{"formula": "orthorhombic PtSi", "case": "neutral Si vacancy (V_Si), 32-atom cell", "xc": "PBEsol", "electronic density of states near the Fermi level (within about 0.4 eV) [states/eV per atom]": 0.232}
{"formula": "rock-salt ZrN", "sg": "Fm-3m", "case": "P substituting for N, 25% P", "xc": "PBEsol", "electronic density of states near the Fermi level (within about 0.4 eV) [states/eV per atom]": 0.379}
{"formula": "Cr3Si-type PtNb3", "case": "neutral Pt antisite on the Nb site (Pt_Nb), 32-atom cell", "xc": "PBEsol", "electronic density of states near the Fermi level (within about 0.4 eV) [states/eV per atom]": 0.982}
{"formula": "MnP-type PdGe", "case": "neutral B interstitial (B_i), 32-atom cell", "xc": "PBEsol", "electronic density of states near the Fermi level (within about 0.4 eV) [states/eV per atom]": 0.325}
{"formula": "BaZn2P2", "sg": "I4/mmm", "xc": "r2SCAN", "remark": "doubtful: the average over energy may be far from the value at the Fermi level itself, and can even change the other way", "electronic density of states near the Fermi level (within about 0.4 eV) [states/eV per atom]": 0.042}
{"formula": "Al3B5As8", "sg": "Cm, No. 8", "case": "B-site Si (Si_B) (site 1 of 5), 20% Si", "xc": "PBE+D3(BJ)", "electronic density of states near the Fermi level (within about 0.4 eV) [states/eV per atom]": 0.154}
{"formula": "TaMoN2", "sg": "P-3m1", "xc": "LDA", "electronic density of states near the Fermi level (within about 0.4 eV) [states/eV per atom]": 0.372}
{"formula": "WTaO4", "sg": "P-6m2, No. 187", "case": "Ta-site Nb (Nb_Ta), 1 in 4", "xc": "rVV10", "electronic density of states near the Fermi level (within about 0.4 eV) [states/eV per atom]": 0.335}